Calculated properties

Calculations on Rb₂K₂OsO₄ [C2/m] with r2SCAN yield an average Bader charge of Rb of 0.82 e, an average Bader charge of K of 0.82 e, an average Bader charge of Os of 1.54 e and an average Bader charge of O of -1.21 e. With r2SCAN, we obtain for Nb6FePd [I4/mmm] an average Bader charge of Nb of 0.31 e, an average Bader charge of Fe of -0.57 e and an average Bader charge of Pd of -1.31 e. With r2SCAN, we obtain for La₄Ga [P4̄2₁c] a plasma frequency ωp of 1.76 eV, a root mean square (RMS) electron velocity on the Fermi surface of 1.97 ×10⁵ m/s, an electrical resistivity times electron MFP of 33.7 ×10⁻¹⁶ Ω m², a lowest plasma frequency ωp of 1.71 eV, a highest plasma frequency ωp in any direction of 1.86 eV and a resistivity scaling figure of merit ρλ for the best axis of 30.6 ×10⁻¹⁶ Ω m². With r2SCAN, we obtain for Sc₂V₃Ge₄ [P2₁/c] a net magnetization of 0.00 μB/atom. With r2SCAN, we obtain for RbMn₅S₈ [P1] an electron effective mass at 5° from [011] of 0.57 mₑ, an electron effective mass me* at 28° from a of 2.3 mₑ and an electron effective mass at 15° from [11̄1] of 4.1 mₑ. Calculations on RaAgO₂ [P4/mmm] with r2SCAN yield a N(EF) with SOC of 0.16 per eV per atom. Calculations on CaMn₃(P₂O₇)₂ [P2₁/c] with r²SCAN+U yield a theoretical direct band gap deformation potential ∂Eg,dir/∂ln V of 0.29 eV, a logarithmic volume derivative of the magnetic moment of 0.03 and an inverse volume compressibility of 89.6 GPa. With r2SCAN, we obtain for Mg3Ni4As4 [Immm] a L* (CIELAB colour) of 71, an a* of 0.00, a CIELAB b* of 3 and a colour coordinate C* (CIELAB) of 3. With r²SCAN+U, we obtain for ZnCo₂SbO₆ [P1] a 24 component of the elastic stiffness tensor in Voigt notation of 14.6 GPa, a 25 component of the elastic stiffness tensor in Voigt notation of 0.9 GPa, a 26 component of the elastic stiffness tensor in Voigt notation of 1.8 GPa, a 34 component of the elastic stiffness tensor in Voigt notation of 4.5 GPa, a 35 component of the elastic stiffness tensor in Voigt notation of -8.4 GPa and a 36 component of the elastic stiffness tensor in Voigt notation of 2.1 GPa. Calculations on ThRuAl [Pnma] with r2SCAN yield a thorium electric field gradient (Vzz) of 9.02 ×10²¹ V/m², an EFG asymmetry parameter η at the Th site of 0.81, a magnitude of the Th quadrupole coupling constant of 679 MHz, a position of the highest-frequency peak in the thorium NQR spectrum of 185 MHz, a ruthenium electric field gradient (Vzz) of 9.73 ×10²¹ V/m² and an EFG asymmetry parameter η at the Ru site of 0.70. With r²SCAN+U, we obtain for Pb₂NiNpO₈ [Cmmm] an abs(m_spin) on Ni (SOC) of 1.69 μB and an abs(m_spin) on Np (SOC) of 0.96 μB. With r2SCAN, we obtain for ZrTiAu₂Ge₄ [P4mm] a magnitude of the Ti quadrupole coupling constant of 7.07 MHz and a position of the highest-frequency peak in the titanium NQR spectrum of 1.52 MHz. Calculations on Ba₂Sn₇ [R3̄m] with r2SCAN yield a 5p orbital population per Ba atom (occupied states) of 6.0, a centre of gravity of the occupied Ba 5p states with respect to the Fermi energy of -14.50 eV, a 5s orbital population per Sn atom (occupied states) of 1.7, a centre of gravity of the occupied Sn 5s states with respect to the Fermi energy of -6.74 eV, a 5p orbital population per Sn atom (occupied states) of 2.7 and a centre of gravity of the occupied Sn 5p states with respect to the Fermi energy of -2.94 eV. Calculations on LiAcNbN₃ [C2/c] with r2SCAN yield an electron effective mass at 9° from [101] of 0.32 mₑ, an electron effective mass at 9° from [101̄] of 0.68 mₑ and an electron effective mass me* along the b direction of 0.87 mₑ. With HSE06, we obtain for Li₅Ca₇Sn₁₁ [Cmcm] a theoretical electronic band gap of 0.00 eV. Calculations on LaCuCmO4 [I4mm] with HSE06 yield a theoretical electronic band gap of 1.74 eV. Calculations on SrAgCuSe₂ [C2/m] with r²SCAN shifted to the HSE06 gap yield a theoretical blueshift of the absorption onset from the bandgap of 0.07 eV, a threshold energy for direct absorption of 10 per micrometer of 2.73 eV, an α_dir(589 nm) of 5.0 per μm and a maximum theoretical PV efficiency for a 0.5-micrometer-thick absorber (direct absorption only) of 30.4 %. With r2SCAN, we obtain for MgFeRh₄Ga₂ [P4/mmm] a Fe–Rh nearest-neighbor distance of 2.58 angstrom, a Rh–Ga nearest-neighbor distance of 2.58 angstrom and a Mg–Rh nearest-neighbor distance of 2.63 angstrom. Calculations on SrAu₄Al₂ [I4/mmm] with r2SCAN yield a L* (CIELAB colour) of 85, an a* of 0.00, a CIELAB b* of 3 and a colour coordinate C* (CIELAB) of 3. With r²SCAN+rVV10, we obtain for Sr₄SbAsI₂ [P2/m] an atomic volume of 37.4 Å3/atom. With r2SCAN, we obtain for YPt₄Zn₂Al [R3̄m] an atomic volume of 16.5 Å3/atom. With r2SCAN, we obtain for the 193Ir Mössbauer spectrum of Ti6Ir5Ga [C2/m] an average Mössbauer isomer shift (IS) referenced to iridium metal of 1.37 mm/s. With r²SCAN+U+rVV10, we obtain for TlHgMnCl₅ [C2/c] an average electron effective mass of 1.80 mₑ. Calculations on Y2PtAu3Al4 [P-4m2] with r2SCAN yield an optical reflectivity R at 450 nm of 43 %, an optical reflectivity R at 550 nm of 52 %, an optical reflectivity R at 633 nm of 59 % and an optical reflectivity R at 650 nm of 60 %. Calculations on NiPt₃ [R3̄m] with r2SCAN yield an abs(m_spin) on Ni (SOC) of 1.11 μB and a net spin magnetic moment including spin–orbit interaction of 1.68 μB per formula unit. Calculations on Fe₂Co₂Ni₂GaAl [P4̄m2] with r2SCAN yield an E_form of -0.32 eV per atom. With r²SCAN shifted to the HSE06 gap, we obtain for Na₂NpSnO₆ [P2₁/c] a threshold energy for direct absorption of 1 per micrometer of 4.25 eV, a theoretical blueshift of the absorption onset from the bandgap of 0.83 eV, a threshold energy for direct absorption of 10 per micrometer of 4.47 eV, an α_dir(589 nm) of 0.00 per μm and a maximum theoretical PV efficiency for a 0.5-micrometer-thick absorber (direct absorption only) of 0.0 %. Calculations on Y₂RhPtGa₄ [Amm2] with r2SCAN yield an unscreened plasma energy of the conduction electrons of 4.47 eV, a minimum unscreened plasma energy over polarizations of 3.84 eV, a lowest plasmon frequency of 14.31 eV, a LSPR quality factor −ε′/ε″ (λ = 633 nm) of 0.04, a fraction of incident sunlight absorbed by an opaque specimen of 44 % and a visible transmittance T_vis at a film thickness of 10 nm of 28 %. With r2SCAN, we obtain for K₃Cu₈Se₆ [C2/m] an average Bader charge of K of 0.81 e, an average Bader charge of Cu of 0.33 e and an average Bader charge of Se of -0.85 e. Calculations on Rb2CoBr2F2 [C2/m] with r²SCAN+U+rVV10 yield an atomic volume of 24.1 Å3/atom. Calculations on Tb₃CuSnSe₇ [P6₃] with r2SCAN yield a 4p orbital population per Se atom (occupied states) of 4.6 and an occupied Se 4p band centre relative to the VBM of -2.51 eV. Calculations on NaTlCuBr3 [P21/m] with r²SCAN+rVV10 yield an E_hull of 33 meV atom⁻¹, a cohesive energy per atom of 3.02 eV per atom, a mass density of 5.25 g/cm^3 and a DFT+SOC formation energy of -0.977 eV per atom.